Simulation summary

formula; case; functional; remark; result
hydroxylated α-cristobalite SiO2(101) with 4.9 single silanols per nm²; "etch step (*NH)2(*O)SiF + HF(g) + HF(g) → (*NH)(*O)SiF2···*NH2 + HF(g) (HF adding across the Si-N back bond, with a second HF as the proton's relay; NH in place of two of the site's O neighbours), simulation cell with a 1.63 nm² cross-section parallel to the surface"; r²SCAN+rVV10; "not checked against measurements; a better way to the gas may need less"; desorption energy of the gaseous product 0.68 eV
Co(0001) with 4.8 I/nm² on the terrace; etch step *CoI + *I → CoI2(g) (the Co is an adatom, and takes I from the terrace), simulation cell with a 0.84 nm² cross-section parallel to the surface; RPBE//r²SCAN+rVV10; "not checked against measurements; other bonds change too; the open-shell product is less sure"; "desorption energy of the gaseous product 1.50 eV; desorption energy of the gaseous product (from its lowest adsorbed form found) 1.59 eV"
Cl-terminated Si(100)-(2×1) (one Cl per dimer atom); "etch step (*Si)2(*SiCl)SiCl → the surface without it + SiCl2(g) (SiCl2 leaving, with its neighbour's Cl; biaxially strained by -2%), computational cell spanning 1.14 nm² in the surface plane"; RPBE//r²SCAN+rVV10; "r2SCAN+rVV10 missed its lab check on desorption; for the first to leave a perfect terrace; the product is barely a minimum"; desorption energy of the gaseous product -0.18 eV
hydroxylated monoclinic HfO2(-111), with 2.3 terminal OH and 2.3 bridging OH per nm²; "reaction O-Hf(C5H5)(NMe2)2* + H2O → O-Hf(C5H5)(NMe2)(OH)* + HNMe2 (co-reactant's ligand exchange; following O-H* + HfCp(NMe2)3 → O-Hf(C5H5)(NMe2)2* + HNMe2; the grafted Hf is bonded to two O of the surface), 1.31 nm² cell"; ωB97M-V//r²SCAN+rVV10; "not checked against measurements; includes a rearrangement after desorption"; desorption energy of the gaseous product -0.99 eV
hydroxylated α-Al2O3(0001), with 15.3 bridging OH per nm²; "reaction O-H* + Ru(EtCp)(dmpd) → O-Ru(EtCp)* + Hdmpd (first ligand exchange; dmpd = 2,4-dimethylpentadienyl), 1.37 nm² cell"; ωB97M-V//r²SCAN+rVV10; "not checked against measurements; includes a rearrangement after desorption"; desorption energy of the gaseous product -0.37 eV
β-Si3N4(10-10) surface with 4.5 NH2 groups and 4.5 NH groups per nm²; etch step (*N)3Si(NH2) + HF(g) + HF(g) → (*N)2SiF(NH2) + *NH + HF(g) (HF breaking the Si-N back bond, with a second HF as the proton's relay), computational cell spanning 1.32 nm² in the surface plane; HSE06-D3(BJ)//r²SCAN+rVV10 with a CCSD(T) cluster correction; "not checked against measurements; a better way to the gas may need less"; desorption energy of the gaseous product 0.87 eV
bare anatase TiO2(101); "etch step *OH + *OH → *O + H2O(g) (H2O forming from OH and a neighbouring OH; once the site has reacted with 2 HF), 1.16 nm² cell"; r²SCAN+rVV10; "not checked against measurements; a better way to the gas may need less"; desorption energy of the gaseous product 0.82 eV
Mo(110) with 0.9 F per nm² on its terrace; etch step *MoF5 + *F → MoF6(g) (the Mo is an adatom, and takes F from the terrace), 1.12 nm² cell; rev-vdW-DF2//r²SCAN+rVV10; not checked against measurements; desorption energy of the gaseous product (from its lowest adsorbed form found) 2.59 eV
H-covered Si(001)-2×1 with unrebonded SB steps; reaction H* + H* → H2(g) (recombinative desorption) at two neighbouring atoms of a step's edge (Si-H and Ge-H), 4.73 nm² cell; RPBE//r²SCAN+rVV10; "not checked against measurements; a state with two lone dangling bonds may have a lower, spin-polarized form; includes a rearrangement after desorption; its electronic state is in doubt"; desorption energy of the gaseous product -0.17 eV
Ru(0001) with 1.0 Cl/nm² on the terrace; etch step *RuO2Cl + *Cl → RuO2Cl2(g) (the Ru is an adatom, and takes Cl from the terrace), simulation cell with a 1.01 nm² cross-section parallel to the surface; rev-vdW-DF2//r²SCAN+rVV10; "not checked against measurements; a structure isn't fully relaxed"; desorption energy of the gaseous product (from its lowest adsorbed form found) 5.46 eV
H-precovered Al0.25Ga0.75N(0001), reaction site excepted; "reaction NH3(g) + CH3* → NH2* + CH4(g) (exchange with a surface group; the molecule's H atom bonds to the surface group's C atom, and the rest of the molecule stays on the surface) at a surface Ga atom, 0.75 ML H coverage, H on an adjacent Ga, 1.04 nm² surface cell"; ωB97M-V//r²SCAN+rVV10; "not checked against measurements; includes a rearrangement after desorption; one random arrangement of the alloy"; desorption energy of the gaseous product -0.04 eV